formula & space group & case & functional & remark & log10 of the vacancies per host atom needed to trap half of the He (100 °C) & log10 of the vacancies per host atom needed to trap half of the He (400 °C) & log10 of the vacancies per host atom needed to trap half of the He (800 °C) \\
\hline
IrO2 & P42/mnm & He trapped at a vacancy of Ir & r2SCAN+rVV10 on rescaled r2SCAN geometries & not checked against measurements & -13.7 & -7.7 & -4.8 \\
cubic NiAl & Pm-3m & V_Ni–He complex & r2SCAN+rVV10 on rescaled r2SCAN geometries & not checked against measurements & -41.2 & -22.5 & -13.8 \\